Crystal & Case & Theory & Remark & Shortest adsorbate–surface Br–Ta distance [Å] & Largest change in Br-H bond length on adsorption [Å] \\
\hline
adsorption of HBr on Ta-terminated θ-TaN(0001) (bare) & coverage 1.12 per nm², intact & r2SCAN+rVV10 & the surface is metastable, as it has a lower form; at best metastable, as a reacted form is lower in r2SCAN+rVV10 & 2.70 & 0.049 \\